| Formula | Space group | Functional | Remark | Formation energy from the elements [eV atom⁻¹] |
|---|---|---|---|---|
| SnPb$_3$Se$_3$Te | Amm2 | LDA | doubtful: it includes the strain energy of another functional's geometry | -0.4 |